Calculated properties

amorphous Y2Si2O7, one triplet O2 molecule, at one cell's bottleneck, centred 1.76 Å from the nearest atom of the undisturbed glass, closest contact O to O 2.29 Å, at the transition state by r2SCAN+rVV10 (remark: a learned potential made the glass; the search can miss sites where the gas takes an electron or reacts; what the saddle joins is unconfirmed; the top is approximate, as no saddle converged) → molecular Bader charge -0.12 e, integrated spin density on the molecule divided by the free-molecule value 0.93, intramolecular bond length 1.228 angstrom, maximum displacement d_max of any glass atom 0.60 angstrom, distortion energy of the glass matrix 1.04 eV